At the r2SCAN level, Mg3Sc4Hf (P4/mmm) shows a DOS within ~0.2 eV of E_F of 0.933 states/eV per atom.
At the PBEsol level, MgCdZn4Te6 (Pmm2) shows an average volume per atom of 29.8 Å^3/atom.
At the HSE06 level, TiAg2In (P2/m) (remark: without LO-TO splitting) shows a highest Γ-point phonon frequency of 217 cm^-1.
At the r2SCAN level, Lu5ScTaO12 (P1) (remark: doubtful: the average over energy may be far from the value at the Fermi level itself, and can even change the other way) shows a DOS within ~0.4 eV of E_F of 0.524 states/eV per atom.
At the PBEsol level, Na2HgGeTeSSe2 (P1) (remark: doubtful: the gap is so narrow that the bands may be inverted) shows a m_e* of 0.12 mₑ.
According to MS-B86bl, NaAlTe2 (R-3m) has an E_f of -0.66 eV per atom.
At the r2SCAN level, TiNbMoCu (F-43m) (+1% biaxial strain in the (001) plane, other dimensions held) shows a lowest optical phonon frequency at Γ (imaginary shown as negative) of 165.4 cm^-1.
At the HSE06 level, K2NiF4-type Ca2SiO4 (I4/mmm) (+1% biaxial strain in the (100) plane) shows a calculated band-gap energy of 6.10 eV.
At the SCAN+rVV10 level, GdScO2 (R-3m) (at 8 GPa) shows a magnetic moment per atom of 1.75 μ_B/atom.
According to HSE06, YTiN2 (C2/m) has a DOS within ~0.4 eV of E_F of 0.256 states/eV per atom.
At the HSE06 level, CsCl-type MnRh (remark: without LO-TO splitting) shows a highest Γ-point phonon frequency of 218 cm^-1.
According to PET-OMAD-S (machine-learned potential), Pb6S5 (C2/m) (+2% biaxial strain in the (001) plane) has an average volume per atom of 27.1 Å^3/atom.
According to PET-OMat-S (machine-learned potential), LiFeI4 (I-4) has a bulk modulus B of 3 GPa.
At the TM level, inverse Heusler Mn2RuSn shows a magnetic moment per atom of 1.81 μ_B/atom.
At the PBEsol level, TiNb3C2N2 (I4/mmm) (remark: without LO-TO splitting) shows a highest Γ-point phonon frequency of 604 cm^-1.
At the PBEsol level, Rh2AgIn3 (P4/mmm) shows a ρ_0λ within the basal plane of 14.52 10⁻¹⁶ Ω m², a ρ_0λ along c of 11.35 10⁻¹⁶ Ω m², a Hill-averaged Poisson ratio of 0.387, a speed of sound (longitudinal, polycrystalline) of 4.000 km/s, a polycrystalline transverse sound velocity of 1.719 km/s and a Debye temperature Θ_D from the average sound velocity of 223.9 K.